{"formula": "substrate-free HfO2 film with a thickness of 8 cation layers, cut parallel to the (001) plane of the polar Pca21 crystal", "case": "polarization along c, 1 OH⁻ adsorbed on the positive surface and 1 H⁺ on the negative surface per 26 Å² cell", "xc": "one-shot HSE06 on r²SCAN+rVV10 orbitals and geometries", "remark": "not checked against measurements; sensitive to the arrangement of H; the k-mesh can miss a band edge", "bulk-based EA of the positively polarized surface [eV]": 1.47, "EA (bulk band edge, negative polar face) [eV]": 1.18}
{"formula": "a free-standing (010) film of 6 cation layers cut from polar orthorhombic (Pca21) Hf0.5Zr0.5O2", "case": "polar axis c, Hf and Zr in alternate planes, at -3% biaxial strain, bare", "xc": "HSE06 on r²SCAN+rVV10 geometries", "remark": "not checked against measurements; the k-mesh can miss a band edge", "electron affinity from the bulk CBM, averaged over both surfaces [eV]": 2.92}
{"formula": "unsupported (100) nanosheet comprising 6 cationic layers of antipolar Pbca-ZrO2", "case": "bare slab, lateral cell dimensions optimized, areas based on the original cut, indices in the 10.1 × 5.3 × 5.1 Å basis", "xc": "r²SCAN+rVV10", "remark": "not checked against measurements; the k-mesh can miss a band edge", "electron affinity from the bulk CBM, averaged over both surfaces [eV]": 3.52}